Calculated properties

NiAs-type IrSn [P63/mmc, #194]
functional: optB88-vdW
remark: doubtful: it includes the strain energy of another functional's geometry
formation energy: -0.25 eV/atom